Computed values

Within r2SCAN, an interstitial Si atom (Si_i) in Li5Sr2Pd5 (space group Pmmm) is found to have a ΔM_tot of the cell on adding one Si atom of 0.00 μ_B.